PBEsol run on Hf2Nb2CN3 (space group P4/mmm, no. 123) finished: density of states within about 0.4 eV of the Fermi energy = 0.401 states/eV per atom